[DFT-PBE] CuPt-ordered Ga₂PAs in R3m, (112̄0) slab, 3.9 Å thick (remark: doubtful: it includes the strain energy of another functional's geometry): γ_surf = 0.48 J/m2
[PET-OMAD-S (machine-learned potential)] monoclinic BeHgZnTe₃ in Cm, (010) slab, 8.5 Å thick: γ_surf = 0.27 J/m2
[DFT-PBEsol] trigonal InGaAlN₃ in P3m1, (112̄0) slab, 9.8 Å thick: γ_surf = 1.59 J/m2
[DFT (LDA)] pyrite CuS₂, (001) slab, 5.7 Å thick: γ_surf = 0.43 J/m2